unsupported 6-cation-layer ZrO2 (101) slab cleaved from the tetragonal P42/nmc phase, indexed on a 3.6 × 3.6 × 5.2 Å cell, with 2 H2O taken up on each face, doped with 2 Y for Zr and 1 O vacancy per 45 Å² cell, dopants in the second cation layer by PBEsol on r2SCAN+rVV10 geometries (remark: not checked against measurements; includes a lasting rearrangement of the host) → dopant solution energy (bixbyite Y2O3 consumed, monoclinic ZrO2 formed) -0.382 eV per Y
free-standing (111) slab of polar orthorhombic (Pca21) HfO2 with 6 cation layers, polar axis c, 1×2 cell, with 2 × (OH⁻ added on the positive face and H⁺ added on the negative face), doped with 2 Y for Hf and 1 O vacancy per 90 Å² cell, dopants in the middle layers by one-shot HSE06 on r2SCAN+rVV10 orbitals and geometries (remark: not checked against measurements) → dopant solution energy (bixbyite Y2O3 consumed, monoclinic HfO2 formed) 0.582 eV per Y